| Formula | Symmetry | Case | Functional | Result |
|---|---|---|---|---|
| AgIn2AsS2 | #119 | at 1 GPa | r²SCAN | cell parameter a 4.149 Å; lattice parameter c 17.77 Å; D_calc 5.175 g/cm³; mean NN distance 2.529 Å |
| CaZrN2 | R-3m | -0.5% biaxial strain in the (0001) plane | r²SCAN | cell parameter a 3.297 Å; lattice parameter c 16.86 Å; D_calc 5.001 g/cm³; mean NN distance 2.312 Å; minimum distance from Ca to its nearest neighbors 2.489 Å; distance from Ca to its farthest first-shell neighbor 2.489 Å |
| YPd2ZnGa2 | P-3m1 | - | r²SCAN | cell parameter a 4.261 Å; lattice parameter c 6.713 Å; D_calc 7.969 g/cm³; mean NN distance 2.630 Å |
| ordered In0.75Ga0.25P | #25 | - | HSE | cell parameter a 4.089 Å; lattice constant b 8.193 Å; lattice parameter c 5.798 Å; D_calc 4.600 g/cm³; mean NN distance 2.464 Å; average bond length from P to its 4 closest atoms 2.509 Å |
| Al3NP2 | #44 | at 20 GPa | HSE | cell parameter a 3.433 Å; lattice constant b 10.54 Å; lattice parameter c 4.764 Å; D_calc 3.024 g/cm³; mean NN distance 1.980 Å; minimum distance from N to its nearest neighbors 1.835 Å |
| Cu2ZnSnS3Se | P1 | - | r²SCAN | cell parameter a 5.481 Å; lattice constant b 5.484 Å; lattice parameter c 6.709 Å; D_calc 4.902 g/cm³; mean NN distance 2.335 Å; minimum distance from Sn to its nearest neighbors 2.447 Å |
| NaLiAu2F8 | #12 | - | HSE | cell parameter a 9.334 Å; lattice constant b 6.593 Å; lattice parameter c 7.295 Å; D_calc 5.387 g/cm³; mean NN distance 1.944 Å; conventional-cell β 127.7 ° |
| Ge2MnSe4 | #166 | at 3 GPa | r²SCAN+rVV10 | cell parameter a 3.661 Å; lattice parameter c 37.30 Å; D_calc 5.937 g/cm³; mean NN distance 2.537 Å; minimum distance from Ge to its nearest neighbors 2.526 Å; distance from Ge to its farthest first-shell neighbor 2.526 Å |